At the r2SCAN and r2SCAN+rVV10 level, trigonal MgSb4Te7 (P-3m1) shows a highest polar longitudinal frequency of 241 cm-1.